First-principles data

formula; symmetry; theory; remark; energy of mixing from CdCN2 and BaCN2 in the R-3m structure [meV/atom]
Ba2CdC3N6; C2/m; r²SCAN; doubtful: the cell and its end members may not have kept one structure; 22.01